First-principles data

DFT (PBEsol) run on orthorhombic strontium hafnate (No. 63), biaxial ε∥ = -1.5%, (010) plane finished: volume = 13 Å³/atom
HSE06 hybrid DFT run on orthorhombic Cu2HgGeSe2Te2 (No. 42), biaxial ε∥ = +1.6%, (010) plane (remark: doubtful) finished: calculated band gap = 0.4 eV